| Compound | Symmetry | Functional | Result |
|---|---|---|---|
| C₇H₄OCl₂ | P2₁, no. 4 | r2SCAN+rVV10 | minimum carbon–hydrogen bond distance d_min 1.08 Å; minimum carbon–oxygen bond distance d_min 1.22 Å; first-neighbor distance r(C–C) 1.38 Å; minimum carbon–chlorine bond distance d_min 1.72 Å |
| lanthanum polyphosphate (LaP₃O₉) | Cc, no. 9 | DFT-r2SCAN | minimum phosphorus–oxygen bond distance d_min 1.48 Å; minimum lanthanum–oxygen bond distance d_min 2.39 Å |